Computed values

compound; symmetry; case; functional; calculated E_gap [eV]
B20 cobalt monosilicide; P2_13; -1% uniaxial strain along [111]; OFR2; 0.0
SnZnTi6; P4/mmm; +0.75% biaxial strain in the (001) plane; DFT-r2SCAN; 0.0